Hf7Sn8GeO32 [Fmmm] / r2SCANh / mean atomic volume 12.0 Å³/atom
Cs2Zn3GeSb4 [Ibam] / r2SCAN / E_f -0.31 eV/atom
Ti2Ta2C3 [C2/m], (001) surface / r2SCAN / r2SCAN-calculated energy of nondissociative adsorption of H2O -1.07 eV
KRu2Sb2 [I4/mmm], (001) surface / r2SCAN+rVV10 / work function φ 2.06 eV
TlLa(CO3)2 [C2/c] / r2SCAN+rVV10 / shear modulus of elasticity 19 GPa / Young modulus 50 GPa
beta-BiFeO3 [Pnma] / r2SCAN+rVV10 / E_f -1.53 eV/atom
AlTaO4 [P2/c], (010) surface / band alignment in G0W0 (on r2SCAN's bands) / ionization energy (G0W0) 8.84 eV / G0W0 electron affinity of the most stable surface 2.84 eV
ErAgPb [P-62m] / r2SCAN / shear modulus of elasticity 36 GPa / Young modulus 92 GPa
Nd2Fe4Ir13 [R3m] / r2SCAN / B0 240 GPa
Ba5Co5O14 [C2] / r2SCAN+U / shear modulus of elasticity 55 GPa / Young modulus 140 GPa
Nb3AlC [Pm-3m] / r2SCAN (remark: the magnetic order is undecided) / highest magnetic moment on any atom 0.16 μ_B / μ0M 0.16 T / modulus of the electron spin polarization P(EF) 1 % / energy gain of the FM state over the most stable alternative spin configuration 1 meV per magnetic atom
Sr2LaFe3O9 [P-3m1] / r2SCAN / magnetization M 0.00 Bohr magnetons per atom
Cu2CdSiS4 [Pmn21] / r2SCAN / hydrogenic donor binding energy 39.6 meV / donor Bohr radius 19.8 angstrom / effective static dielectric constant seen by a point charge 9.2
Sr2Au3In2 [Cmcm] / r2SCAN / E_f -0.71 eV/atom
Hf4O [Cmce], (001) surface / r2SCAN / r2SCAN-calculated energy of nondissociative adsorption of N2 -4.05 eV
Y2CdGe2 [Cmmm] / r2SCAN / shear modulus of elasticity 44.7 GPa / Young modulus 110 GPa